Computed values

formula  system  method  result
gaseous ZrH4⁻  doublet, anion of: zirconium tetrahydride  ωB97X-D3(BJ)  central atom–ligand distance d(Zr–H) 1.946 Å; H-Zr-H bond angle (min.) 104 deg; widest H–Zr–H angle 120 deg
gaseous ZrHF3⁺  doublet, cation of: trifluorohydridozirconium  ωB97X-D3(BJ)  zirconium–hydrogen distance 2.520 Å; central atom–ligand distance d(Zr–F) 1.846 Å; F-Zr-F bond angle 112 deg; minimum bond angle θ(F–Zr–H) 105 deg; largest F–Zr–H bond angle 108 deg
homogeneous gas reaction in which ZrCl₄ and SiH(CH₃)₃ swap ligands to yield ZrHCl₃ and SiCl(CH₃)₃  -  ωB97X-D3(BJ)  d(Zr–H) of the new bond in the first product 1.82 Å; Mayer bond order of the new Zr-H bond in the first product 0.98; q_Hirshfeld(Zr) in product 1 0.64 e; interatomic distance R(Si-Cl) of the newly created bond in the second product 2.08 Å; Mayer bond order of the second product's new silicon–chlorine bond 1.09; Si Hirshfeld charge (product 2) 0.39 e
gaseous ZrH2F⁺  singlet, cation of: fluorodihydridozirconium  ωB97X-D3(BJ)  central atom–ligand distance d(Zr–H) 1.788 Å; zirconium–fluorine distance 1.823 Å; θ_F-Zr-H 104 deg; H-Zr-H bond angle 108 deg
gaseous ZrH2  name: zirconium dihydride  ωB97X-D3(BJ)  central atom–ligand distance d(Zr–H) 1.871 Å; H-Zr-H bond angle 121 deg
gaseous ZrH2F2  name: difluorodihydridozirconium  ωB97X-D3(BJ)  central atom–ligand distance d(Zr–H) 1.849 Å; central atom–ligand distance d(Zr–F) 1.890 Å; F-Zr-F bond angle 113 deg; minimum bond angle θ(F–Zr–H) 108 deg; largest F–Zr–H bond angle 109 deg; H-Zr-H bond angle 110 deg